At the r²SCAN+rVV10 level, trigonal FrBa2BiAt2 (space group P-3m1) shows a formation enthalpy of -1.5 eV atom⁻¹.
According to PBE, monoclinic AgVO3 (space group C2) has a formation enthalpy of -1.7 eV atom⁻¹.
According to r²SCAN+rVV10, orthorhombic Ca5GeAs2 (space group Cmcm) has a formation enthalpy of -1.1 eV atom⁻¹.
At the r²SCAN level, tetragonal BeBP2 (space group I-42d) shows a formation enthalpy of -0.2 eV atom⁻¹.
According to r²SCAN, orthorhombic ThCoCu4 (space group Cmmm) has a formation enthalpy of -0.1 eV atom⁻¹.
At the r²SCAN level, hexagonal Re2RuB2 (space group P63/mmc) shows a formation enthalpy of -0.3 eV atom⁻¹.
At the r²SCAN level, tetragonal Sc2MgGe2 (space group P4/mbm) shows a formation enthalpy of -0.8 eV atom⁻¹.
At the r²SCAN+U level, rhombohedral Mg2Ni3O8 (space group R-3m) shows a formation enthalpy of -1.5 eV atom⁻¹.
At the HSE06 level, AgIn3Te5 (space group P1) shows a formation enthalpy of -0.4 eV atom⁻¹.
According to r²SCAN, tetragonal Ni12Ga3Sn (space group P4/mmm) has a formation enthalpy of -0.2 eV atom⁻¹.
According to r²SCAN, hexagonal Sr2Ag2I (space group P-6m2) has a formation enthalpy of -0.8 eV atom⁻¹.
At the r²SCAN level, orthorhombic CuGe4P3 (space group C2221) shows a formation enthalpy of -0.1 eV atom⁻¹.
At the r²SCAN+rVV10 level, monoclinic Sr2MnReO6 (space group P21/c) shows a formation enthalpy of -2.6 eV atom⁻¹.
According to r²SCAN, trigonal CsNaBa2U2O9 (space group P-3m1) has a formation enthalpy of -3.1 eV atom⁻¹.
According to r²SCAN, monoclinic TlCu2F5 (space group C2/c) has a formation enthalpy of -1.9 eV atom⁻¹.
At the r²SCAN+rVV10 level, Mn2NiGa (space group Pmma) shows a formation enthalpy of -0.2 eV atom⁻¹.